According to scalar-relativistic r2SCAN, the phosphorus–vanadium neutral-atom pair in isolation (in the lowest electronic state located) has an energy gap between the two lowest electronic configurations found at 0.9 Å of 0.25 eV, an energy gap between the two lowest electronic configurations found at 1 Å of 0.43 eV, an energy gap between the two lowest electronic configurations found at 1.2 Å of 0.42 eV, an energy gap between the two lowest electronic configurations found at 1.3 Å of 0.77 eV, an energy gap between the two lowest electronic configurations found at 1.4 Å of 0.15 eV and an energy gap between the two lowest electronic configurations found at 1.5 Å of 0.42 eV.

According to scalar-relativistic r2SCAN, the sodium–aluminum neutral-atom pair in isolation (in the lowest electronic state located) has an energy gap between the two lowest electronic configurations found at 0.1 Å of 0.61 eV, an energy gap between the two lowest electronic configurations found at 0.6 Å of 0.40 eV, an energy gap between the two lowest electronic configurations found at 0.8 Å of 0.96 eV, an energy gap between the two lowest electronic configurations found at 0.9 Å of 0.77 eV, an energy gap between the two lowest electronic configurations found at 1 Å of 0.72 eV and an energy gap between the two lowest electronic configurations found at 1.1 Å of 0.72 eV.

According to scalar-relativistic r2SCAN, the tantalum–tungsten neutral-atom pair in isolation (in the lowest electronic state located) has an energy gap between the two lowest electronic configurations found at 1.8 Å of 0.55 eV and an energy gap between the two lowest electronic configurations found at 2 Å of 0.15 eV.

At the scalar-relativistic r2SCAN level, the phosphorus–xenon neutral-atom pair in isolation (in the lowest electronic state located) shows an energy gap between the two lowest electronic configurations found at 0.25 Å of 0.03 eV, an energy gap between the two lowest electronic configurations found at 0.3 Å of 0.92 eV, an energy gap between the two lowest electronic configurations found at 0.35 Å of 0.15 eV, an energy gap between the two lowest electronic configurations found at 0.4 Å of 0.54 eV, an energy gap between the two lowest electronic configurations found at 0.45 Å of 0.68 eV and an energy gap between the two lowest electronic configurations found at 0.5 Å of 0.38 eV.

According to scalar-relativistic r2SCAN, the nickel–gallium neutral-atom pair in isolation (in the lowest electronic state located) has an energy gap between the two lowest electronic configurations found at 1.3 Å of 0.86 eV, an energy gap between the two lowest electronic configurations found at 1.8 Å of 0.47 eV and an energy gap between the two lowest electronic configurations found at 2 Å of 0.10 eV.

At the scalar-relativistic r2SCAN level, the hydrogen–rhodium neutral-atom pair in isolation (in the lowest electronic state located) shows an energy gap between the two lowest electronic configurations found at 0.25 Å of 0.16 eV, an energy gap between the two lowest electronic configurations found at 0.3 Å of 0.09 eV, an energy gap between the two lowest electronic configurations found at 0.35 Å of 0.35 eV, an energy gap between the two lowest electronic configurations found at 0.4 Å of 0.56 eV, an energy gap between the two lowest electronic configurations found at 0.45 Å of 0.71 eV and an energy gap between the two lowest electronic configurations found at 0.5 Å of 0.81 eV.

According to scalar-relativistic r2SCAN, the cadmium–bismuth neutral-atom pair in isolation (in the lowest electronic state located) has an energy gap between the two lowest electronic configurations found at 0.4 Å of 0.69 eV, an energy gap between the two lowest electronic configurations found at 0.45 Å of 0.38 eV, an energy gap between the two lowest electronic configurations found at 0.6 Å of 0.45 eV, an energy gap between the two lowest electronic configurations found at 0.7 Å of 0.60 eV, an energy gap between the two lowest electronic configurations found at 0.8 Å of 0.06 eV and an energy gap between the two lowest electronic configurations found at 0.9 Å of 0.74 eV.

According to scalar-relativistic r2SCAN, the sulfur–lead neutral-atom pair in isolation (in the lowest electronic state located) has an energy gap between the two lowest electronic configurations found at 0.3 Å of 0.22 eV, an energy gap between the two lowest electronic configurations found at 0.35 Å of 0.28 eV, an energy gap between the two lowest electronic configurations found at 0.4 Å of 0.19 eV, an energy gap between the two lowest electronic configurations found at 0.45 Å of 0.01 eV, an energy gap between the two lowest electronic configurations found at 0.5 Å of 0.04 eV and an energy gap between the two lowest electronic configurations found at 0.6 Å of 0.41 eV.

According to scalar-relativistic r2SCAN, the lutetium–platinum neutral-atom pair in isolation (in the lowest electronic state located) has an energy gap between the two lowest electronic configurations found at 1.1 Å of 0.31 eV, an energy gap between the two lowest electronic configurations found at 1.2 Å of 0.26 eV, an energy gap between the two lowest electronic configurations found at 1.4 Å of 0.27 eV, an energy gap between the two lowest electronic configurations found at 1.5 Å of 0.54 eV and an energy gap between the two lowest electronic configurations found at 1.6 Å of 0.79 eV.

According to scalar-relativistic r2SCAN, an isolated pair of neutral Cu and Mo atoms (lowest electronic state found) has an energy gap between the two lowest electronic configurations found at 1.4 Å of 0.38 eV, an energy gap between the two lowest electronic configurations found at 1.5 Å of 0.62 eV and an energy gap between the two lowest electronic configurations found at 1.6 Å of 0.87 eV.

At the scalar-relativistic r2SCAN level, the indium–tin neutral-atom pair in isolation (in the lowest electronic state located) shows an energy gap between the two lowest electronic configurations found at 0.35 Å of 0.17 eV, an energy gap between the two lowest electronic configurations found at 0.4 Å of 0.40 eV, an energy gap between the two lowest electronic configurations found at 0.45 Å of 0.22 eV, an energy gap between the two lowest electronic configurations found at 0.5 Å of 0.82 eV, an energy gap between the two lowest electronic configurations found at 0.6 Å of 0.75 eV and an energy gap between the two lowest electronic configurations found at 0.7 Å of 0.29 eV.

According to scalar-relativistic r2SCAN, the potassium–ruthenium neutral-atom pair in isolation (in the lowest electronic state located) has an energy gap between the two lowest electronic configurations found at 0.3 Å of 0.72 eV, an energy gap between the two lowest electronic configurations found at 0.35 Å of 0.16 eV, an energy gap between the two lowest electronic configurations found at 1 Å of 0.75 eV, an energy gap between the two lowest electronic configurations found at 1.1 Å of 0.24 eV, an energy gap between the two lowest electronic configurations found at 1.2 Å of 0.72 eV and an energy gap between the two lowest electronic configurations found at 1.3 Å of 0.27 eV.

At the scalar-relativistic r2SCAN level, an isolated pair of neutral Kr and Ta atoms (lowest electronic state found) shows an energy gap between the two lowest electronic configurations found at 3 Å of 0.12 eV, an energy gap between the two lowest electronic configurations found at 3.25 Å of 0.12 eV and an energy gap between the two lowest electronic configurations found at 3.5 Å of 0.07 eV.

At the scalar-relativistic r2SCAN level, the germanium–lanthanum neutral-atom pair in isolation (in the lowest electronic state located) shows an energy gap between the two lowest electronic configurations found at 0.4 Å of 0.24 eV, an energy gap between the two lowest electronic configurations found at 0.5 Å of 0.38 eV, an energy gap between the two lowest electronic configurations found at 0.6 Å of 0.52 eV, an energy gap between the two lowest electronic configurations found at 0.8 Å of 0.01 eV, an energy gap between the two lowest electronic configurations found at 1.2 Å of 0.82 eV and an energy gap between the two lowest electronic configurations found at 1.3 Å of 0.40 eV.

According to scalar-relativistic r2SCAN, the arsenic–krypton neutral-atom pair in isolation (in the lowest electronic state located) has an energy gap between the two lowest electronic configurations found at 2.4 Å of 0.01 eV and an energy gap between the two lowest electronic configurations found at 2.6 Å of 0.62 eV.

According to scalar-relativistic r2SCAN, the lithium–iodine neutral-atom pair in isolation (in the lowest electronic state located) has an energy gap between the two lowest electronic configurations found at 0.1 Å of 0.07 eV.

According to scalar-relativistic r2SCAN, the hydrogen–mercury neutral-atom pair in isolation (in the lowest electronic state located) has an energy gap between the two lowest electronic configurations found at 0.07 Å of 0.11 eV, an energy gap between the two lowest electronic configurations found at 0.1 Å of 0.12 eV, an energy gap between the two lowest electronic configurations found at 0.125 Å of 0.14 eV, an energy gap between the two lowest electronic configurations found at 0.15 Å of 0.18 eV, an energy gap between the two lowest electronic configurations found at 0.2 Å of 0.21 eV and an energy gap between the two lowest electronic configurations found at 0.25 Å of 0.24 eV.

According to scalar-relativistic r2SCAN, an isolated pair of neutral Sc and Bi atoms (lowest electronic state found) has an energy gap between the two lowest electronic configurations found at 1.2 Å of 0.81 eV, an energy gap between the two lowest electronic configurations found at 1.3 Å of 0.18 eV, an energy gap between the two lowest electronic configurations found at 1.4 Å of 0.51 eV, an energy gap between the two lowest electronic configurations found at 1.5 Å of 0.53 eV, an energy gap between the two lowest electronic configurations found at 1.6 Å of 0.19 eV and an energy gap between the two lowest electronic configurations found at 1.8 Å of 0.08 eV.

At the scalar-relativistic r2SCAN level, the iodine–lutetium neutral-atom pair in isolation (in the lowest electronic state located) shows an energy gap between the two lowest electronic configurations found at 1.5 Å of 0.60 eV, an energy gap between the two lowest electronic configurations found at 1.6 Å of 0.18 eV, an energy gap between the two lowest electronic configurations found at 1.8 Å of 0.52 eV, an energy gap between the two lowest electronic configurations found at 2 Å of 0.78 eV, an energy gap between the two lowest electronic configurations found at 2.2 Å of 0.87 eV and an energy gap between the two lowest electronic configurations found at 2.4 Å of 0.90 eV.

According to scalar-relativistic r2SCAN, the phosphorus–osmium neutral-atom pair in isolation (in the lowest electronic state located) has an energy gap between the two lowest electronic configurations found at 0.25 Å of 0.31 eV, an energy gap between the two lowest electronic configurations found at 0.4 Å of 0.66 eV, an energy gap between the two lowest electronic configurations found at 0.45 Å of 0.75 eV, an energy gap between the two lowest electronic configurations found at 0.5 Å of 0.25 eV, an energy gap between the two lowest electronic configurations found at 0.6 Å of 0.84 eV and an energy gap between the two lowest electronic configurations found at 0.8 Å of 0.64 eV.

According to scalar-relativistic r2SCAN, the zirconium–osmium neutral-atom pair in isolation (in the lowest electronic state located) has an energy gap between the two lowest electronic configurations found at 1.4 Å of 0.71 eV, an energy gap between the two lowest electronic configurations found at 1.5 Å of 0.79 eV, an energy gap between the two lowest electronic configurations found at 1.6 Å of 0.93 eV and an energy gap between the two lowest electronic configurations found at 2 Å of 0.96 eV.

According to scalar-relativistic r2SCAN, a pair of neutral Zn atoms in vacuum (in the lowest electronic state located) has an energy gap between the two lowest electronic configurations found at 0.7 Å of 0.22 eV, an energy gap between the two lowest electronic configurations found at 0.8 Å of 0.52 eV, an energy gap between the two lowest electronic configurations found at 0.9 Å of 0.67 eV, an energy gap between the two lowest electronic configurations found at 1 Å of 0.62 eV, an energy gap between the two lowest electronic configurations found at 1.1 Å of 0.19 eV and an energy gap between the two lowest electronic configurations found at 1.2 Å of 0.62 eV.

At the scalar-relativistic r2SCAN level, the iron–tantalum neutral-atom pair in isolation (in the lowest electronic state located) shows an energy gap between the two lowest electronic configurations found at 1.5 Å of 0.46 eV, an energy gap between the two lowest electronic configurations found at 1.6 Å of 0.40 eV and an energy gap between the two lowest electronic configurations found at 1.8 Å of 0.38 eV.

According to scalar-relativistic r2SCAN, an isolated pair of neutral Cr and Mo atoms (lowest electronic state found) has an energy gap between the two lowest electronic configurations found at 1.1 Å of 0.93 eV, an energy gap between the two lowest electronic configurations found at 1.2 Å of 0.80 eV, an energy gap between the two lowest electronic configurations found at 1.3 Å of 0.77 eV, an energy gap between the two lowest electronic configurations found at 1.4 Å of 0.83 eV and an energy gap between the two lowest electronic configurations found at 1.5 Å of 0.96 eV.